first transition state in the aqueous cleavage of the Si-O bond of SiF3-OGe(OH)3 (a cluster model of SiGe's oxide) by water (helped by H3PO4), 3 further explicit waters, etchant at 1 mol/L, associative path; at this point: Si-O forms by ωB97M-V/SMD//B3LYP-D4 => Wiberg bond order between the central Si and the leaving O 0.77, q_IAO(central Si) 2.06 e, IAO partial charge of the leaving oxygen atom -0.98 e, Wiberg bond index (WBI) for the incipient Si–O bond 0.22